Calculated properties

At the r2SCAN+rVV10 level, the reaction [C6H13F3NSi]* + Hf(NMe2)4 → NMe2* + [C6H13F3NSi]Hf(NMe2)3* (Hf(NMe2)4 = tetrakis(dimethylamido)hafnium) at a full inhibitor layer of (dimethylamino)dimethyl(3,3,3-trifluoropropyl)silane (bound by SiMe2(C2H4CF3)(NMe2) → SiC6H13NF3* + CH3*; 1.3 per nm²) on clean W(110) surface (surface cell area 1.48 nm²) (remark: an unconfirmed saddle; the reference layer relaxed to a lower form) shows a transition-state Bader charge of the reacting W atom of 0.30 e and a transition-state Bader charge of the reacting Hf atom of 2.41 e.
At the r2SCAN+rVV10 level, the reaction Ru(tmm)(CO)3 → Ru(tmm)(CO)2* + CO* (Ru(tmm)(CO)3 = tricarbonyl(trimethylenemethane)ruthenium) on clean β-Mo2N-type tetragonal W2N(001) (surface cell area 1.46 nm²) (remark: an unconfirmed saddle; the saddle may be that of another motion; the slab has a lower form) shows a transition-state Bader charge of the reacting W atom of 1.41 e, a transition-state Bader charge of the reacting Ru atom of 0.45 e and a transition-state Bader charge of the reacting C atom of -0.14 e.
At the r2SCAN+rVV10 level, the reaction WCl4* + H2 → WHCl3* + HCl on a-HfO2 (6.7 OH/nm²) after dissociative adsorption of WCl5 into WCl4* and Cl* (surface cell area 1.19 nm²) (remark: one patch of a glass that a learned potential made) shows a transition-state Bader charge of the reacting W atom of 2.31 e and a transition-state Bader charge of the reacting Cl atom of -0.56 e.